Calculated properties

Ce₃Pb₃Sn₄ intermetallic (Cmmm) / DFT (r2SCAN) / Sn–Sn nearest-neighbor distance 3.02 Å / minimum Ce–Pb interatomic distance 3.30 Å / minimum Pb–Sn interatomic distance 3.30 Å / minimum Ce–Sn interatomic distance 3.33 Å
monoclinic cobalt diantimonide (P2₁/c) / DFT (r2SCAN) / average partial charge on cobalt by Bader partitioning -0.22 e / average partial charge on antimony by Bader partitioning 0.11 e
CsMnCl₃·2H₂O (Pcca) / r2SCAN+U / K0 19 GPa
AlMoO(PO₄)₂ (P4/ncc) / r2SCAN+U / ⟨V_Bader⟩(Al) 3.5 Å^3 / ⟨V_Bader⟩(Mo) 10.4 Å^3 / ⟨V_Bader⟩(P) 2.7 Å^3 / ⟨V_Bader⟩(O) 16.7 Å^3